Simulation summary

| formula | space group | system | functional | average DOS within approximately ±0.2 eV of the Fermi level [states/eV per atom] |
|---|---|---|---|---|
| TaNb2C3 | R32 | +1.5% uniaxial strain along [0001] | GGA-PBE | 0.811 |